DFT results

When Zn substituting for Au in Au [Fm-3m] (1 in 27) is calculated with SevenNet-l3i5 (machine-learned potential), the ΔE_sub is -0.65 eV. We ran WC on δ-titanium mononitride(1 1 0) surface (10.4 Å thick layer) and found that its density of states within about 0.2 eV of the Fermi energy is 0.442 states/eV per atom. When In3AlP2AsSb [Pmm2, #25] is calculated with PET-MAD-S 1.6+D3(BJ) (machine-learned potential), the incompressibility is 61 GPa. We ran DFT (LDA) on boron incorporated on the nitrogen sublattice (site 1 of 2) in Ti3CN2 [P2_1/m, #11] (with 25% boron) and found that its unit-cell edge length a is 5.200 Å, its lattice constant b is 2.996 Å, its c is 7.372 Å, its average bond length at the dopant site (6 nearest neighbors) is 2.153 Å and its lattice volume change on a per-atom basis is 2.890 %. When the (0 1 0) surface plane of IrPtSi2 (iridium platinum silicide) [P2_1/m, #11] (5.4 Å thick layer) is calculated with DFT-PBE, the mean distance to the closest neighbouring atom is 2.366 Å, the separation of the film's two opposite outermost atomic planes is 3.450 Å and the minimum nearest-neighbour distance is 2.327 Å. When Al4P3N [P-43m, #215] is calculated with DFT-PBE, the unit-cell edge length a is 5.215 Å. When MoSeTe [P6_3mc, #186] is calculated with TPSS, the electron effective mass is 0.52 mₑ. When a neutral germanium antisite on the tin site in ordered Sn0.25Si0.25Ge0.5 [P-4m2, #115] (32-atom cell, chemical potentials of the pure elements) is calculated with DFT-PBEsol, the formation enthalpy is -0.13 eV. When CuAu-ordered Al0.5Ga0.5N is calculated with DFT-PBE, the cell volume per atom is 11.3 A^3/atom. When Al substituting for Hg in HgIn2Se4 [I-4] (1 in 5) is calculated with revTPSS (remark: doubtful: it includes the strain energy of another functional's geometry), the ΔE_sub is -0.85 eV. When the V-Ru-Fe compound V2RuFe [P4/mmm, #123] is calculated with DFT-PBEsol, the cell volume per atom is 12.3 A^3/atom. We ran DFT-r2SCAN on In3AlGa2N6 (indium aluminum gallium nitride) [P31m, #157] and found that its formation energy is -0.44 eV per atom. We ran DFT (LDA) on SnSi4Ge5 [I-4] and found that its unit-cell edge length a is 8.864 Å and its c is 5.615 Å. We ran rev-vdW-DF2 on WC-type molybdenum monophosphide(11-20) surface (8.0 Å thick layer) and found that its density of states within about 0.2 eV of the Fermi energy is 0.938 states/eV per atom. When Sc2MnSe4 (scandium manganese selenide) [I4_1/amd, #141] is calculated with DFT-PBE, the computed largest spacing between adjacent energy levels near the Fermi level is 0.343 eV and the computed ε(lowest unoccupied) − ε(highest occupied) is 0.343 eV. When Bi2Sb2Te5Se(0 1 0) surface [Cm, #8] (6.4 Å thick layer) is calculated with DFT-PBE, the conduction band minimum below the vacuum level is 4.25 eV.